Simulation summary

[DFT (PBEsol)] CuAgB2S4 [No. 82]: polycrystalline P-wave velocity = 6.261 km/s, transverse acoustic velocity vT in polycrystalline form = 3.204 km/s, θD^el = 435.8 K
[DFT (r2SCAN)] Ti5C2N3 [No. 71]: formation energy from the elements = -1.62 eV/atom
[PET-OMat-S (machine-learned potential)] Ba2YInSe5 [No. 4], Bi_Se defect (next to 1 Y), 1 in 20: substitution energy E_sub = 3.34 eV
[hybrid DFT (HSE06)] (001)-oriented CrIr2 surface [No. 63], 10.6 Å film: calculated VBM–CBM gap = 0.00 eV
[r2SCAN+SOC] δ-AuSn [P63/mmc], Ag substituting for Au, 6.25% Ag: density of electronic states g(E) within roughly 0.4 eV on either side of the Fermi level = 0.322 states/eV per atom
[DFT (r2SCAN)] Sc3Rh2Sn [No. 123]: volume per atom = 18.8 Å³/atom
[DFT (r2SCAN)] CaSc2In9 [No. 123], Ca_i× defect, 24-atom cell: density of electronic states g(E) within roughly 0.4 eV on either side of the Fermi level = 0.430 states/eV per atom
[PBEsol0] SrAl4O7 [No. 15]: calculated largest energy gap near the Fermi level = 6.306 eV, calculated gap between the highest occupied and lowest unoccupied levels = 6.306 eV; vs measured: SrAl4O7 (C2/c): optical gap 5.11 eV (powder, doped with 15% Dy3+, combustion synthesis, UV absorption)
[MACE-MPA-0 (machine-learned potential)] Ti2Ta5 [No. 139], V_Ta× defect (next to 13 Ta and 1 Ti), 35-atom cell, Ta-rich: defect formation energy = 2.41 eV
[DFT (PBEsol)] IrCo7 [No. 225], Ir_Co× defect (next to 12 Co), 32-atom cell, Ir-rich: defect formation energy = 0.27 eV
[BEEF-vdW] RhPt2Zn3 [P4/mmm]: density of electronic states g(E) within roughly 0.2 eV on either side of the Fermi level = 0.250 states/eV per atom, elastic stiffness constant C11 = 171.4 GPa, elastic stiffness constant C12 = 171.2 GPa, elastic stiffness constant C13 = 135.8 GPa, elastic stiffness constant C33 = 219.8 GPa, elastic stiffness constant C44 = 86.23 GPa
[DFT (r2SCAN)] TiIrPdCu [No. 216]: density of electronic states g(E) within roughly 0.2 eV on either side of the Fermi level = 0.299 states/eV per atom, average Fermi velocity = 4.187 10⁵ m/s
[M11] VTaO4 [No. 12]: calculated largest energy gap near the Fermi level = 9.603 eV, calculated gap between the highest occupied and lowest unoccupied levels = 9.603 eV, highest spin magnetic moment among all atomic sites = 1.844 Bohr magnetons
[r2SCAN+SOC] TaSi7C8 [Cm], neutral Si vacancy (site 6 of 7), 32-atom cell: density of electronic states g(E) within roughly 0.4 eV on either side of the Fermi level = 0.150 states/eV per atom
[r2SCAN+rVV10] Hf2Zn2Ga [Cmmm], (110) surface, 8.0 Å film: work function φ = 3.88 eV
[hybrid DFT (HSE06)] Hf6N5 [No. 12], H_i× defect, 33-atom cell: density of electronic states g(E) within roughly 0.4 eV on either side of the Fermi level = 0.284 states/eV per atom
[hybrid DFT (HSE06)] CaY3Ni8 [No. 8], Zn_Ni defect (site 3 of 4), 1 in 24: substitution energy E_sub = -0.28 eV
[DFT (PBEsol)] Ba3ZrRu2O9 [No. 194], Mn_Ru defect, 1 in 4: spin polarisation near the Fermi level = 24.49 %, total spin magnetic moment of the cell = 0.706 Bohr magnetons, highest spin magnetic moment among all atomic sites = 2.311 Bohr magnetons
[rev-vdW-DF2] Ti2WAl [Fm-3m], Zr substituting for Ti, 1 in 16 (remark: doubtful: it includes the strain energy of another functional's geometry): substitution energy E_sub = 0.48 eV
[HISS] HgPtCl6 [No. 12], atomically thin sheet, 2 layers: CBM depth below vacuum = 5.14 eV
[PBEsol+DMFT] Mo6CoAg [No. 200], In_Ag defect, 1 in 4: maximum dynamically screened moment of a d shell in the paramagnetic state = 0.525 Bohr magnetons, largest instantaneous d-shell moment m_inst = 1.770 Bohr magnetons
[HISS] (100)-oriented Rb2N3I surface [No. 127], 9.3 Å film: CBM depth below vacuum = 1.09 eV
[DFT (r2SCAN)] Co2ZrGe2 [I4/mmm], (100) surface, 7.5 Å film: surface energy γ = 2.29 J/m2
[DFT (PBEsol)] Mg5Cd3S8 [No. 81], Au_Cd defect (site 1 of 2), 1 in 6 (remark: doubtful: the cell isn't fully relaxed): calculated largest energy gap near the Fermi level = 1.747 eV, calculated gap between the highest occupied and lowest unoccupied levels = 0.000 eV